DFT results

Q: What does DFT (PBEsol) give for rhombohedral ordered Ba2IrAl0.25Ga0.75 in No. 160?
A: The elastic constant C33 is 17.43 GPa, the elastic constant C44 is 1.89 GPa, the highest zone-centre vibration of the computed cell is 302.0 cm⁻¹, the energy of mixing from Ba2IrAl and Ba2IrGa in the R3m structure is -0.647 meV/atom, the Poisson's ratio (Hill average) is 0.387 and the longitudinal speed of sound in a polycrystal is 1.989 km/s.

Task: estimate the HSE06 hybrid DFT result for orthorhombic Pt6Cu2Zn in No. 69.
Answer: volume 14.3 Å³ per atom

Q: What does r2SCAN meta-GGA give for the (0001) surface of Ti6Bi2N in P-3m1 (19.2 Å film)?
A: The mean distance to the nearest neighbour is 2.272 Å, the distance between the film's outermost nuclei is 17.62 Å and the shortest distance between two atoms is 2.045 Å.

Q: What does r2SCAN meta-GGA give for orthorhombic SrTaNO2 in No. 46?
A: The formation energy is -2.71 eV per atom.